{"formula": "unsupported 6-cation-layer (001) slab cleaved from ferroelectric o-HfO2 (Pca21)", "case": "1×2 slab, polar c axis, OH⁻ and H⁺ adsorbed on the positive and negative faces respectively (2 each), 1 Be-for-Hf substitution and 1 O vacancy, counts per 52 Å² cell, dopants mid-slab", "xc": "PBEsol on r²SCAN+rVV10 geometries", "remark": "not checked against measurements; the doped film is only metastable", "solution energy (taking up wurtzite BeO and giving off monoclinic HfO2) [eV per Be]": 1.973}